First-principles data

monoclinic CsRbC$_2$O$_4$ (P2$_1$/c), (010)-oriented surface
functional: r²SCAN+rVV10
surface energy: 0.30 J/m²

rhombohedral BaSc$_6$In$_7$Te$_{14}$ (R$\bar{3}$), compare: mixture
functional: LDA against the same mixture relaxed again
energy in LDA above the mixture of its competing phases: 43 meV per atom